Computed values

RbCdRuBr6 (C2) by r²SCAN+rVV10 shifted to the HSE06 gap -> n(0) 1.96, electronic part of the relative permittivity (ε_el) 3.83, 589 nm refractive index 2.23, optical anisotropy Δn in the long-wavelength limit 0.087, optical birefringence at 589 nm 0.515, direct absorption onset at α = 1 μm⁻¹ 2.00 eV
AlGaCoO4 (P4_122, No. 91) by r²SCAN+U shifted to the HSE06 gap -> n(0) 1.87, electronic part of the relative permittivity (ε_el) 3.49, 589 nm refractive index 1.90, optical anisotropy Δn in the long-wavelength limit 0.014, optical birefringence at 589 nm 0.016, reciprocal dispersive power 45
C11H16N2O5S (P-1) by r²SCAN+rVV10 shifted to the HSE06 gap -> n(0) 1.75, electronic part of the relative permittivity (ε_el) 3.05, 589 nm refractive index 1.80, optical anisotropy Δn in the long-wavelength limit 0.300, optical birefringence at 589 nm 0.357, reciprocal dispersive power 16
NpAlMgO6 (P-31c, No. 163) by r²SCAN shifted to the HSE06 gap -> n(0) 2.18, electronic part of the relative permittivity (ε_el) 4.74, 589 nm refractive index 2.29, optical anisotropy Δn in the long-wavelength limit 0.190, optical birefringence at 589 nm 0.199, direct absorption onset at α = 1 μm⁻¹ 2.82 eV
GdAuSe2 (P-421m) by r²SCAN shifted to the HSE06 gap -> n(0) 3.08, electronic part of the relative permittivity (ε_el) 9.47, 589 nm refractive index 3.56, optical anisotropy Δn in the long-wavelength limit 0.194, optical birefringence at 589 nm 0.142, direct absorption onset at α = 1 μm⁻¹ 1.36 eV
C14H21NO2S (P1, No. 1) by r²SCAN+rVV10 shifted to the HSE06 gap -> n(0) 1.66, electronic part of the relative permittivity (ε_el) 2.77, 589 nm refractive index 1.69, optical anisotropy Δn in the long-wavelength limit 0.157, optical birefringence at 589 nm 0.180, reciprocal dispersive power 35
Na5AtBr4 (C2/m) by r²SCAN+rVV10 shifted to the HSE06 gap -> n(0) 1.77, electronic part of the relative permittivity (ε_el) 3.12, 589 nm refractive index 1.80, optical anisotropy Δn in the long-wavelength limit 0.006, optical birefringence at 589 nm 0.008, reciprocal dispersive power 28
SrPaB2O6 (R-3, No. 148) by r²SCAN shifted to the HSE06 gap -> n(0) 1.72, electronic part of the relative permittivity (ε_el) 2.96, 589 nm refractive index 1.74, optical anisotropy Δn in the long-wavelength limit 0.063, optical birefringence at 589 nm 0.065, reciprocal dispersive power 52
HgFrPo (Immm, No. 71) by r²SCAN+rVV10 shifted to the HSE06 gap -> n(0) 3.94, electronic part of the relative permittivity (ε_el) 15.6, 589 nm refractive index 2.78, optical anisotropy Δn in the long-wavelength limit 3.177, optical birefringence at 589 nm 0.755, direct absorption onset at α = 1 μm⁻¹ 0.37 eV
C4H4ILiO5 (P2_1/c, No. 14) by r²SCAN+rVV10 shifted to the HSE06 gap -> n(0) 1.75, electronic part of the relative permittivity (ε_el) 3.06, 589 nm refractive index 1.80, optical anisotropy Δn in the long-wavelength limit 0.269, optical birefringence at 589 nm 0.308, reciprocal dispersive power 18
Cu2SiSe2S (Cmc2_1, No. 36) by r²SCAN shifted to the HSE06 gap -> n(0) 2.83, electronic part of the relative permittivity (ε_el) 8.01, 589 nm refractive index 3.28, optical anisotropy Δn in the long-wavelength limit 0.137, optical birefringence at 589 nm 0.322, direct absorption onset at α = 1 μm⁻¹ 2.15 eV
AgBiFe2O6(O2) (P1) by r²SCAN+U shifted to the HSE06 gap -> n(0) 3.48, electronic part of the relative permittivity (ε_el) 12.1, 589 nm refractive index 2.77, optical anisotropy Δn in the long-wavelength limit 1.188, optical birefringence at 589 nm 0.696, direct absorption onset at α = 1 μm⁻¹ 0.95 eV
NpNa4O5 (I4/m, No. 87) by r²SCAN shifted to the HSE06 gap -> n(0) 1.82, electronic part of the relative permittivity (ε_el) 3.31, 589 nm refractive index 1.86, optical anisotropy Δn in the long-wavelength limit 0.084, optical birefringence at 589 nm 0.080, reciprocal dispersive power 31
pseudobrookite-type Ti2MgO5 by r²SCAN shifted to the HSE06 gap -> n(0) 2.09, electronic part of the relative permittivity (ε_el) 4.37, 589 nm refractive index 2.15, optical anisotropy Δn in the long-wavelength limit 0.094, optical birefringence at 589 nm 0.100, reciprocal dispersive power 25 [measured: refractive index 2.11 (at 589 nm, least principal value)]
CaHF (F-43m, No. 216) by r²SCAN shifted to the HSE06 gap -> n(0) 1.61, electronic part of the relative permittivity (ε_el) 2.59, 589 nm refractive index 1.63, reciprocal dispersive power 43, direct absorption onset at α = 1 μm⁻¹ 6.61 eV, calculated absorption edge offset above E_g 0.43 eV
Ag2Cu(SeO3)2 (C2/m) by r²SCAN+rVV10 shifted to the HSE06 gap -> n(0) 2.02, electronic part of the relative permittivity (ε_el) 4.08, 589 nm refractive index 2.10, optical anisotropy Δn in the long-wavelength limit 0.179, optical birefringence at 589 nm 0.226, reciprocal dispersive power 14
SbAsTe3 (C2/m) by r²SCAN+rVV10 shifted to the HSE06 gap -> n(0) 5.70, electronic part of the relative permittivity (ε_el) 32.5, 589 nm refractive index 5.28, optical anisotropy Δn in the long-wavelength limit 1.462, optical birefringence at 589 nm 1.660, direct absorption onset at α = 1 μm⁻¹ 0.65 eV
AmNi4O8 (C2/m, No. 12) by r²SCAN+U shifted to the HSE06 gap -> n(0) 2.72, electronic part of the relative permittivity (ε_el) 7.42, 589 nm refractive index 3.08, optical anisotropy Δn in the long-wavelength limit 0.251, optical birefringence at 589 nm 0.654, direct absorption onset at α = 1 μm⁻¹ 1.70 eV
Na2RbB6O10Br (Pnma, No. 62) by r²SCAN shifted to the HSE06 gap -> n(0) 1.57, electronic part of the relative permittivity (ε_el) 2.48, 589 nm refractive index 1.59, optical anisotropy Δn in the long-wavelength limit 0.012, optical birefringence at 589 nm 0.012, reciprocal dispersive power 62
PaKRbCl6 (P-31c, No. 163) by r²SCAN+rVV10 shifted to the HSE06 gap -> n(0) 1.58, electronic part of the relative permittivity (ε_el) 2.48, 589 nm refractive index 1.59, optical anisotropy Δn in the long-wavelength limit 0.014, optical birefringence at 589 nm 0.015, reciprocal dispersive power 48
ULiCl6 (C2, No. 5) by r²SCAN+rVV10 shifted to the HSE06 gap -> n(0) 1.84, electronic part of the relative permittivity (ε_el) 3.37, 589 nm refractive index 1.88, optical anisotropy Δn in the long-wavelength limit 0.026, optical birefringence at 589 nm 0.029, reciprocal dispersive power 26
Cr2GaTlO8 (P-3m1, No. 164) by r²SCAN shifted to the HSE06 gap -> n(0) 2.09, electronic part of the relative permittivity (ε_el) 4.36, 589 nm refractive index 2.18, optical anisotropy Δn in the long-wavelength limit 0.007, optical birefringence at 589 nm 0.002, reciprocal dispersive power 15
Ag3LiCs2F12 (R-3, No. 148) by r²SCAN shifted to the HSE06 gap -> n(0) 1.69, electronic part of the relative permittivity (ε_el) 2.84, 589 nm refractive index 1.73, optical anisotropy Δn in the long-wavelength limit 0.140, optical birefringence at 589 nm 0.158, reciprocal dispersive power 20
MgBi2Se4 (R-3m, No. 166) by r²SCAN+rVV10 shifted to the HSE06 gap -> n(0) 3.46, electronic part of the relative permittivity (ε_el) 12.0, 589 nm refractive index 4.36, optical anisotropy Δn in the long-wavelength limit 0.062, optical birefringence at 589 nm 0.245, direct absorption onset at α = 1 μm⁻¹ 1.77 eV